DFT results

PBEsol run on CsAgTeS₃ in No. 14 finished: energy of formation = -0.45 eV/atom
PBEsol run on WPt₁₂Cu₃ in No. 123 finished: energy of formation = -0.16 eV/atom
r2SCAN+SOC run on Ca₆Pt₅Au in No. 71 (remark: doubtful: it includes the strain energy of another functional's geometry) finished: energy of formation = -0.86 eV/atom
PET-OMat-S (machine-learned potential) run on Zr₄NiPtGe₂Si₂ in No. 8 finished: energy of formation = -0.93 eV/atom
SevenNet-0 (machine-learned potential) run on ZrCd₃ in No. 221 finished: energy of formation = -0.11 eV/atom
optB88-vdW run on Rb2WBr6 in Fm-3m (remark: doubtful: it includes the strain energy of another functional's geometry) finished: energy of formation = -1.43 eV/atom; vs observed: formation enthalpy = -1106 kJ/mol (single crystal, 298 K)
PBEsol run on Ag₂Cu₃ in No. 139 finished: energy of formation = 0.06 eV/atom
LDA run on Ta₃W₄Cr in No. 123 (remark: doubtful: it includes the strain energy of another functional's geometry) finished: energy of formation = -0.03 eV/atom
vdW-DF3-opt1 run on Zr₅AgIn₄ in No. 123 (remark: doubtful: it includes the strain energy of another functional's geometry) finished: energy of formation = -0.32 eV/atom
optB88-vdW run on WReS4, sheet finished: energy of formation = -0.65 eV/atom
HSE06 run on BaNi₃ in No. 194 (remark: doubtful: it includes the strain energy of another functional's geometry) finished: energy of formation = 0.10 eV/atom
r2SCAN+D3(BJ) run on AlGa3S4I4 in Cm finished: energy of formation = -0.93 eV/atom